DFT results

Task: estimate the DFT-r2SCAN result for Mg4Pt5Zn in P4/mmm.
Answer: mean interband ε2 from 800 to 2500 nm 20

Q: What does DFT-r2SCAN give for ZrNbNiSi2 in C2/m?
A: The mean interband ε2 from 800 to 2500 nm is 31.

Task: estimate the DFT-r2SCAN result for Rh2Zn3 in P4/m.
Answer: mean interband ε2 from 800 to 2500 nm 28

Task: estimate the DFT-r2SCAN result for Ir4SnSi3 in Pm.
Answer: mean interband ε2 from 800 to 2500 nm 14